{"formula": "tetragonal La2Pd2O5(110)/cubic MgAl2O4(111)", "xc": "r2SCAN+rVV10", "work of separation per unit area [J m⁻²]": 2.84, "minimum distance across the interface d_min [angstrom]": 1.87, "dipole-induced potential shift at the interface [eV]": -0.728}
{"formula": "cubic TiC(100)/cubic Th3P4(100)", "xc": "r2SCAN+rVV10", "minimum distance across the interface d_min [angstrom]": 1.83, "dipole-induced potential shift at the interface [eV]": 1.54}
{"formula": "Pmc21 AlGaN2(010) [wurtzite (10-10)] on Pmn21 Cu3AsS4(110)", "xc": "r2SCAN+rVV10 with HSE06 band edges", "valence band offset (AlGaN2 relative to Cu3AsS4) [eV]": -1.51, "conduction band offset (AlGaN2 relative to Cu3AsS4) [eV]": 1.91}
{"formula": "orthorhombic SrZrO3(010)/orthorhombic Sr3Sn2O7(100)", "xc": "r2SCAN+rVV10", "work of separation per unit area [J m⁻²]": 2.73, "minimum distance across the interface d_min [angstrom]": 2.09, "dipole-induced potential shift at the interface [eV]": 1.44}